| Formula | Space group | System | Method | Volume [Å³ per atom] |
|---|---|---|---|---|
| ZnFeRhO₄ | Imma | - | r2SCAN+U | 10.9 |
| AlTiBO₅ | P2₁ | - | r²SCAN | 8.9 |
| CaAl₂Se₄ | R3̄m | - | HSEsol | 25.7 |
| EuCN₂ | Pnma | - | r²SCAN | 16.1 |
| Tl₂Cu₂HfTe₄ | Ibam | - | r2SCAN+rVV10 | 29.3 |
| MnPtBe₂ | P4/mmm | - | r²SCAN | 11.3 |
| NiReF6 | R-3 | - | PBE+U | 13.8 |
| HoPaO₄ | P4/mmm | - | r²SCAN | 12.8 |
| Rb₃Lu₃Te₂S₄ | R3̄m | - | r2SCAN+rVV10 | 28.6 |
| Li4V2O7 | C2/m | - | r²SCAN | 13.4 |
| MgHfN₂ | I4₁/amd | - | HSE06 | 11.2 |
| Ti₄NbOs₂Cu | P4/mmm | - | LDA | 14.5 |
| Pd₅PtBi₄ | Pmm2 | - | r²SCAN | 20.4 |
| MgBeTe₂ | Pmc2₁ | - | r2SCAN+rVV10 | 27.6 |
| Na₄Cu₂Se₃ | I4/mmm | - | HSE06 | 22.2 |
| NaPtSb | P4/nmm | no spin | r²SCAN | 23.8 |